First-principles data

compound; symmetry; system; method; C_Q(¹⁷O) [MHz]; net spin within the atom's Voronoi cell [electrons]
beta-Ga2O3; C2/m; Fe on Ga's site, charge -1, spin 2, on the Ga site with 6 O at a mean 2.00 Å, about Cs symmetry, nucleus: O with 2 Ga at 1.80 to 1.89 Å and 1 Fe at 2.08 Å, 2.08 Å from the atom with the most spin, mean of 2 alike; r²SCAN on HSE06 geometries; -4.25; 0.057